First-principles data

Nb3AsTe3 [P63/m], r2SCAN structure; r2SCAN + Boltzmann transport with a constant mean free path (remark: not checked against measurements); transverse orbital magnetoresistance Δρ/ρ at Bλ = 100 T nm (averaged over three axes): 3.8 %; transverse orbital magnetoresistance Δρ/ρ at Bλ = 1000 T nm (averaged over three axes): 100 %; longitudinal orbital magnetoresistance Δρ/ρ at Bℓ = 100 T nm, averaged over three axes: 1.7 %; longitudinal orbital magnetoresistance Δρ/ρ at Bℓ = 1000 T nm, averaged over three axes: 34 %
LiPtAl2 [Fm-3m], r2SCAN-optimized geometry; HSE06 + Boltzmann transport with a constant mean free path (remark: not checked against measurements); transverse orbital magnetoresistance Δρ/ρ at Bλ = 100 T nm (averaged over three axes): 0.53 %; transverse orbital magnetoresistance Δρ/ρ at Bλ = 1000 T nm (averaged over three axes): 18 %; longitudinal orbital magnetoresistance Δρ/ρ at Bℓ = 100 T nm, averaged over three axes: 0.43 %; longitudinal orbital magnetoresistance Δρ/ρ at Bℓ = 1000 T nm, averaged over three axes: 15 %
La3Se4 [I-43d], r2SCAN structure; PBEsol + Boltzmann transport with a constant mean free path (remark: not checked against measurements; without dispersion, so weakly bound layers or chains may lie too far apart); transverse orbital magnetoresistance Δρ/ρ at Bλ = 100 T nm (averaged over three axes): 0.90 %; transverse orbital magnetoresistance Δρ/ρ at Bλ = 1000 T nm (averaged over three axes): 23 %; longitudinal orbital magnetoresistance Δρ/ρ at Bℓ = 100 T nm, averaged over three axes: 0.49 %; longitudinal orbital magnetoresistance Δρ/ρ at Bℓ = 1000 T nm, averaged over three axes: 10 %
pyrochlore Bi2Ir2O7, r2SCAN-optimized geometry; PBEsol + Boltzmann transport with a constant mean free path (remark: not checked against measurements); transverse orbital magnetoresistance Δρ/ρ at Bλ = 100 T nm (averaged over three axes): 1.5 %; transverse orbital magnetoresistance Δρ/ρ at Bλ = 1000 T nm (averaged over three axes): 20 %; longitudinal orbital magnetoresistance Δρ/ρ at Bℓ = 100 T nm, averaged over three axes: 0.42 %; longitudinal orbital magnetoresistance Δρ/ρ at Bℓ = 1000 T nm, averaged over three axes: 9.3 %
L12 TiPd3, r2SCAN-optimized geometry; r2SCAN+SOC + Boltzmann transport with a constant mean free path (remark: not checked against measurements); transverse orbital magnetoresistance Δρ/ρ at Bλ = 100 T nm (averaged over three axes): 0.63 %; transverse orbital magnetoresistance Δρ/ρ at Bλ = 1000 T nm (averaged over three axes): 36 %; longitudinal orbital magnetoresistance Δρ/ρ at Bℓ = 100 T nm, averaged over three axes: 0.059 %; longitudinal orbital magnetoresistance Δρ/ρ at Bℓ = 1000 T nm, averaged over three axes: 0.47 %
Cu3AsS4 [P-43m], r2SCAN-optimized geometry; r2SCAN+SOC + Boltzmann transport with a constant mean free path (remark: not checked against measurements); transverse orbital magnetoresistance Δρ/ρ at Bλ = 100 T nm (averaged over three axes): 1.5 %; transverse orbital magnetoresistance Δρ/ρ at Bλ = 1000 T nm (averaged over three axes): 54 %; longitudinal orbital magnetoresistance Δρ/ρ at Bℓ = 100 T nm, averaged over three axes: 1.3 %; longitudinal orbital magnetoresistance Δρ/ρ at Bℓ = 1000 T nm, averaged over three axes: 26 %
BiPd2O4 [P-1], structure optimized with r2SCAN, axes chosen so that c > b > a; PBEsol + Boltzmann transport with a constant mean free path (remark: not checked against measurements; it has a gap, or nearly one, in some functional, so may be no metal); transverse orbital magnetoresistance Δρ/ρ at Bλ = 100 T nm (averaged over three axes): 1.4 %; transverse orbital magnetoresistance Δρ/ρ at Bλ = 1000 T nm (averaged over three axes): 48 %; longitudinal orbital magnetoresistance Δρ/ρ at Bℓ = 100 T nm, averaged over three axes: 0.85 %; longitudinal orbital magnetoresistance Δρ/ρ at Bℓ = 1000 T nm, averaged over three axes: 24 %
OsGe2 [C2/m], r2SCAN structure, axes b < c < a; r2SCAN + Boltzmann transport with a constant mean free path (remark: not checked against measurements; its Fermi surface is small, so slight doping could change this greatly; it has a gap, or nearly one, in some functional, so may be no metal); transverse orbital magnetoresistance Δρ/ρ at Bλ = 100 T nm (averaged over three axes): 2.8 %; transverse orbital magnetoresistance Δρ/ρ at Bλ = 1000 T nm (averaged over three axes): 120 %; longitudinal orbital magnetoresistance Δρ/ρ at Bℓ = 100 T nm, averaged over three axes: 0.83 %; longitudinal orbital magnetoresistance Δρ/ρ at Bℓ = 1000 T nm, averaged over three axes: 18 %